Task: estimate the DFT (PBEsol) result for WTaSi4 in Cmmm (remark: doubtful: it includes the strain energy of another functional's geometry).
Answer: ΔH_f -0.5 eV/atom